ωB97M-V/SMD//B3LYP-D4 gives the second transition state in the aqueous cleavage of the Ge-Ge bond of Ge(GeH3)3-GeH3 (a cluster model of germanium) by water (helped by NH3) (3 further explicit waters, etchant at 1 mol/L, direct path with no adduct; at this point: H transfer) an intrinsic atomic orbital charge on the central Ge of 0.44 e and an intrinsic atomic orbital charge on the leaving Ge of -0.05 e.
ωB97M-V/SMD//B3LYP-D4 predicts that the third transition state in the aqueous cleavage of the Ge-Si bond of Ge(SiH3)(OH)2-SiH3 (a cluster model of SiGe) by water (4 further explicit waters, in pure water, associative path; at this point: H transfer) has an intrinsic atomic orbital charge on the central Ge of 1.32 e and an intrinsic atomic orbital charge on the leaving Si of -0.04 e.